Computed values

WSSe in R3m, 2D sheet, number of layers: 4 by DFT-LDA (remark: doubtful) → conduction band minimum below the vacuum level 5.80 eV
GaAlAsSb in P3m1, (11-20) face, 4.2 Å thick film by DFT (PBEsol) → conduction band minimum below the vacuum level 3.86 eV
BC2N in P2221, (1 1 0) face, 7.7 Å thick film by DFT (PBEsol) → conduction band minimum below the vacuum level 4.69 eV
ScIn3Te4 in I-42m, (1 0 0) face, 8.3 Å thick film by DFT (PBEsol) → conduction band minimum below the vacuum level 4.45 eV
Ge-I, (1 1 1) face, 16.4 Å thick hydrogen-passivated film by DFT (PBEsol) → conduction band minimum below the vacuum level 4.08 eV
ordered Mg0.5Zn0.5O in P3m1, (11-20) face, 9.8 Å thick film by PBE+D3(BJ) → conduction band minimum below the vacuum level 3.56 eV
Ca3SSe2 in P-6m2, (11-20) face, 4.1 Å thick film by revPBE+D3(BJ) → conduction band minimum below the vacuum level 2.58 eV
wurtzite CdO, (11-20) face, 3.6 Å thick film by DFT (PBEsol) → conduction band minimum below the vacuum level 4.49 eV